Simulation summary

1. Ge2BiSbTe5 (space group R3m): rev-vdW-DF2 cell length a 4.260 Å, unit-cell parameter c 53.74 Å, density 6.570 g/cm^3, mean NN distance 2.965 Å
2. vanadium tantalum silicide VTaSi2 (space group Pmm2): AM05 DOS within ~0.2 eV of EF 0.503 states/eV per atom, Fermi-surface average of vF 4.357 10⁵ m/s
3. gold gallium telluride AuGaTe2 (space group P-3m1), using the AuAlTe2 cell parameters: r²SCAN+rVV10 DOS within ~0.2 eV of EF 0.411 states/eV per atom, Fermi-surface average of vF 7.625 10⁵ m/s
4. lanthanum scandium tantalum oxide LaScTa2O8 (space group P2), using the YScTa2O8 cell parameters: DFT (PBEsol) (remark: doubtful) hole conductivity effective mass (directional harmonic mean) 1.809 m0